compound & symmetry & method & theoretical band gap [eV] \\
\hline
tristrontium tungstate (Sr$_{3}$WO$_{6}$) & C2/m, monoclinic & GW (G0W0 from r2SCAN) & 5.0 \\
RbCr$_{2}$HfO$_{8}$ & C2/m, monoclinic & r2SCAN+U & 0.0 \\
LaAuSe$_{2}$ & Pbcm, orthorhombic & DFT-HSE06 & 1.8 \\
C$_{16}$H$_{11}$Cl$_{2}$NO$_{4}$ & P$\bar{1}$, triclinic & r2SCAN+rVV10 & 2.9 \\
monoclinic PdUS₄ & P2/m, No. 10 & DFT-HSE06 & 0.0 \\
ZrSnO$_{4}$ & I$\bar{4}$m2, tetragonal & GW (G0W0 from r2SCAN) & 5.4 \\
LaAgAsO & P4/nmm, tetragonal & DFT-r2SCAN & 0.0 \\
MgZr$_{7}$H$_{16}$ & Fm$\bar{3}$m, cubic & DFT-HSE06 & 0.0 \\